DFT results

r2SCAN+rVV10 shifted to the HSE06 gap run on C₁₅H₁₇ClO (space group P2₁) finished: n_∞ = 1.77, electronic contribution to the dielectric constant = 3.13, refractive index at 589 nm = 1.83, birefringence in the long-wavelength limit = 0.315, double refraction for 589 nm light = 0.402, Abbe number V_d = 15
r2SCAN+U shifted to the HSE06 gap run on FrCr(CO₃)₂ (space group R3̄) finished: n_∞ = 1.73, electronic contribution to the dielectric constant = 3.00, refractive index at 589 nm = 1.76, birefringence in the long-wavelength limit = 0.191, double refraction for 589 nm light = 0.208, Abbe number V_d = 37
r2SCAN shifted to the HSE06 gap run on dolomite-type MgSn(BO₃)₂ finished: n_∞ = 1.74, electronic contribution to the dielectric constant = 3.04, refractive index at 589 nm = 1.76, birefringence in the long-wavelength limit = 0.082, double refraction for 589 nm light = 0.086, Abbe number V_d = 63
r2SCAN+rVV10 shifted to the HSE06 gap run on C₅H₅NS (space group P2₁/c) finished: n_∞ = 1.98, electronic contribution to the dielectric constant = 3.94, refractive index at 589 nm = 2.11, birefringence in the long-wavelength limit = 0.521, double refraction for 589 nm light = 0.648, Abbe number V_d = 9.4
r2SCAN+U shifted to the HSE06 gap run on NaLuFeO3 (space group Cmcm) finished: n_∞ = 1.88, electronic contribution to the dielectric constant = 3.54, refractive index at 589 nm = 1.96, birefringence in the long-wavelength limit = 0.096, double refraction for 589 nm light = 0.077, direct optical absorption onset E_onset at 1 μm⁻¹ = 2.87 eV
r2SCAN+U shifted to the HSE06 gap run on K₂WF₆ (space group C2/m) finished: n_∞ = 1.54, electronic contribution to the dielectric constant = 2.39, refractive index at 589 nm = 1.56, birefringence in the long-wavelength limit = 0.029, double refraction for 589 nm light = 0.031, direct optical absorption onset E_onset at 1 μm⁻¹ = 4.15 eV
r2SCAN shifted to the HSE06 gap run on Ca2AlSbO6 (space group P21/c) finished: n_∞ = 1.86, electronic contribution to the dielectric constant = 3.46, refractive index at 589 nm = 1.88, birefringence in the long-wavelength limit = 0.011, double refraction for 589 nm light = 0.011, Abbe number V_d = 51
r2SCAN+U+rVV10 shifted to the HSE06 gap run on TlZnCrCl₆ (space group P312) finished: n_∞ = 1.91, electronic contribution to the dielectric constant = 3.65, refractive index at 589 nm = 1.97, birefringence in the long-wavelength limit = 0.019, double refraction for 589 nm light = 0.024, Abbe number V_d = 19
r2SCAN+rVV10 shifted to the HSE06 gap run on C₂₄H₂₄N₂O₁₂ (space group P1̄) finished: n_∞ = 1.89, electronic contribution to the dielectric constant = 3.56, refractive index at 589 nm = 2.29, birefringence in the long-wavelength limit = 0.484, double refraction for 589 nm light = 0.888, direct optical absorption onset E_onset at 1 μm⁻¹ = 2.16 eV
r2SCAN+rVV10 shifted to the HSE06 gap run on CoC4N2H4Cl2 (space group Cmmm) finished: n_∞ = 1.89, electronic contribution to the dielectric constant = 3.58, refractive index at 589 nm = 1.96, birefringence in the long-wavelength limit = 0.243, double refraction for 589 nm light = 0.290, Abbe number V_d = 15
r2SCAN shifted to the HSE06 gap run on Na₅AuO₄ (space group C2/m) finished: n_∞ = 1.82, electronic contribution to the dielectric constant = 3.32, refractive index at 589 nm = 1.88, birefringence in the long-wavelength limit = 0.258, double refraction for 589 nm light = 0.298, Abbe number V_d = 17
r2SCAN+U shifted to the HSE06 gap run on La3MoO7 (space group Pmn21) finished: n_∞ = 2.25, electronic contribution to the dielectric constant = 5.07, refractive index at 589 nm = 1.95, birefringence in the long-wavelength limit = 0.133, double refraction for 589 nm light = 1.117, direct optical absorption onset E_onset at 1 μm⁻¹ = 1.73 eV
r2SCAN+rVV10 shifted to the HSE06 gap run on Rb₂MnHf₂Se₆ (space group C2/m) finished: n_∞ = 2.49, electronic contribution to the dielectric constant = 6.22, refractive index at 589 nm = 2.84, birefringence in the long-wavelength limit = 0.291, double refraction for 589 nm light = 0.572, direct optical absorption onset E_onset at 1 μm⁻¹ = 2.25 eV
r2SCAN+rVV10 shifted to the HSE06 gap run on SnS₂O₆F₂ (space group P2₁/c) finished: n_∞ = 1.69, electronic contribution to the dielectric constant = 2.85, refractive index at 589 nm = 1.71, birefringence in the long-wavelength limit = 0.041, double refraction for 589 nm light = 0.044, Abbe number V_d = 40
r2SCAN+rVV10 shifted to the HSE06 gap run on K₂Th₂S₅ (space group Cmce) finished: n_∞ = 2.38, electronic contribution to the dielectric constant = 5.67, refractive index at 589 nm = 2.54, birefringence in the long-wavelength limit = 0.229, double refraction for 589 nm light = 0.322, direct optical absorption onset E_onset at 1 μm⁻¹ = 3.02 eV
r2SCAN+rVV10 shifted to the HSE06 gap run on C₃H₄N₆O (space group P2₁/c) finished: n_∞ = 1.75, electronic contribution to the dielectric constant = 3.07, refractive index at 589 nm = 1.79, birefringence in the long-wavelength limit = 0.286, double refraction for 589 nm light = 0.322, Abbe number V_d = 25
r2SCAN shifted to the HSE06 gap run on spinel CuFeRh₄S₈ finished: n_∞ = 4.07, electronic contribution to the dielectric constant = 16.5, refractive index at 589 nm = 3.38, direct optical absorption onset E_onset at 1 μm⁻¹ = 1.31 eV, calculated blueshift of the absorption onset from the bandgap = 0.03 eV, direct optical absorption onset E_onset at 10 μm⁻¹ = 1.33 eV
r2SCAN+rVV10 shifted to the HSE06 gap run on C₁₀H₁₀O₄S₂ (space group P1̄) finished: n_∞ = 1.84, electronic contribution to the dielectric constant = 3.39, refractive index at 589 nm = 1.89, birefringence in the long-wavelength limit = 0.447, double refraction for 589 nm light = 0.510, Abbe number V_d = 20
r2SCAN shifted to the HSE06 gap + SOC run on Cs2PbCd2Te4 (space group C2/m) finished: n_∞ = 2.71, electronic contribution to the dielectric constant = 7.33, refractive index at 589 nm = 3.22, birefringence in the long-wavelength limit = 0.129, double refraction for 589 nm light = 0.236, direct optical absorption onset E_onset at 1 μm⁻¹ = 1.89 eV
r2SCAN+rVV10 shifted to the HSE06 gap run on C₄H₆O₂S₄ (space group P1̄) finished: n_∞ = 1.90, electronic contribution to the dielectric constant = 3.60, refractive index at 589 nm = 1.94, birefringence in the long-wavelength limit = 0.210, double refraction for 589 nm light = 0.225, Abbe number V_d = 26
r2SCAN shifted to the HSE06 gap + SOC run on BiAl₂Te₄ (space group P4/nnc) finished: n_∞ = 3.20, electronic contribution to the dielectric constant = 10.3, refractive index at 589 nm = 3.30, birefringence in the long-wavelength limit = 0.352, double refraction for 589 nm light = 0.151, direct optical absorption onset E_onset at 1 μm⁻¹ = 1.54 eV
r2SCAN+U shifted to the HSE06 gap run on Rb₃V(PO₄)₂ (space group P3̄m1) finished: n_∞ = 1.68, electronic contribution to the dielectric constant = 2.82, refractive index at 589 nm = 1.70, birefringence in the long-wavelength limit = 0.032, double refraction for 589 nm light = 0.038, Abbe number V_d = 38
r2SCAN shifted to the HSE06 gap run on RbCuInF₆ (space group Imma) finished: n_∞ = 1.42, electronic contribution to the dielectric constant = 2.01, refractive index at 589 nm = 1.43, birefringence in the long-wavelength limit = 0.051, double refraction for 589 nm light = 0.055, Abbe number V_d = 70
r2SCAN shifted to the HSE06 gap run on Na2BeSiSe4 (space group I-4) finished: n_∞ = 2.24, electronic contribution to the dielectric constant = 5.01, refractive index at 589 nm = 2.35, birefringence in the long-wavelength limit = 0.063, double refraction for 589 nm light = 0.064, Abbe number V_d = 16
r2SCAN+rVV10 shifted to the HSE06 gap run on Cs₃Sc₃ZrS₈ (space group R3̄m) finished: n_∞ = 2.32, electronic contribution to the dielectric constant = 5.40, refractive index at 589 nm = 2.50, birefringence in the long-wavelength limit = 0.146, double refraction for 589 nm light = 0.219, direct optical absorption onset E_onset at 1 μm⁻¹ = 2.72 eV
r2SCAN shifted to the HSE06 gap run on TiTa(PO₄)₃ (space group R3c) finished: n_∞ = 1.76, electronic contribution to the dielectric constant = 3.10, refractive index at 589 nm = 1.80, birefringence in the long-wavelength limit = 0.013, double refraction for 589 nm light = 0.015, Abbe number V_d = 27
r2SCAN shifted to the HSE06 gap run on LiMnIrH₆ (space group F4̄3m) finished: n_∞ = 2.22, electronic contribution to the dielectric constant = 4.93, refractive index at 589 nm = 2.29, Abbe number V_d = 25, direct optical absorption onset E_onset at 1 μm⁻¹ = 4.53 eV, calculated blueshift of the absorption onset from the bandgap = 0.79 eV
r2SCAN+rVV10 shifted to the HSE06 gap run on Tl2GeIBr3 (space group I4mm) finished: n_∞ = 2.59, electronic contribution to the dielectric constant = 6.72, refractive index at 589 nm = 2.69, birefringence in the long-wavelength limit = 0.144, double refraction for 589 nm light = 0.065, direct optical absorption onset E_onset at 1 μm⁻¹ = 1.46 eV
r2SCAN+U shifted to the HSE06 gap run on Cr₂Si₂O₇ (space group C2/m) finished: n_∞ = 1.86, electronic contribution to the dielectric constant = 3.48, refractive index at 589 nm = 1.90, birefringence in the long-wavelength limit = 0.100, double refraction for 589 nm light = 0.110, Abbe number V_d = 37
r2SCAN+U shifted to the HSE06 gap run on NiV₂O₆·4H₂O (space group C2/c) finished: n_∞ = 1.86, electronic contribution to the dielectric constant = 3.45, refractive index at 589 nm = 1.91, birefringence in the long-wavelength limit = 0.098, double refraction for 589 nm light = 0.106, Abbe number V_d = 21
r2SCAN shifted to the HSE06 gap run on AuSbO4 (space group Cc) finished: n_∞ = 2.52, electronic contribution to the dielectric constant = 6.37, refractive index at 589 nm = 3.17, birefringence in the long-wavelength limit = 0.218, double refraction for 589 nm light = 0.640, direct optical absorption onset E_onset at 1 μm⁻¹ = 2.09 eV
r2SCAN shifted to the HSE06 gap run on CsCuHgF₆ (space group Imma) finished: n_∞ = 1.72, electronic contribution to the dielectric constant = 2.94, refractive index at 589 nm = 1.79, birefringence in the long-wavelength limit = 0.071, double refraction for 589 nm light = 0.105, direct optical absorption onset E_onset at 1 μm⁻¹ = 3.06 eV